Simulation summary

Formula, Space group, Functional, Density of states at the Fermi level [per eV per atom]
Ho3Pd4Ge4, Immm, DFT-r2SCAN, 0.57